Calculated properties

PBEsol gives Ca₂ZnNAs [P2₁/m, No. 11] a frequency of the lowest Γ-point optical mode (negative values denote imaginary frequencies) of 67.44 1/cm.